DFT results

At the r2SCAN ΔSCF on r2SCAN+rVV10 geometries level, a surface Ta atom (bonded to 10 Ta, and to B of the adsorbate; level with the adsorbate-free surface's top heavy atom; Ta-Ta 2.80 to 3.33 Å, Ta-adsorbate B 2.72 Å) beside reacted BCl3 (split into BCl (on Ta) and 2 × Cl (on Ta)) on bare (110)-oriented tantalum surface (θ = 0.81 nm⁻²) (remark: its lab check passed, but had no case like this; other products may be lower) shows a binding energy of the Ta 4f7/2 photoemission line (zero at the Fermi level, calibrated using one measured line) of 22.02 eV, a binding energy offset of the tantalum 4f7/2 photoemission peak from the substrate's own peak of 0.45 eV, a Ta 4f7/2 initial-state shift vs. the substrate line of 0.57 eV and a final-state (screening) contribution to the Ta 4f7/2 binding energy shift from the substrate line of -0.12 eV.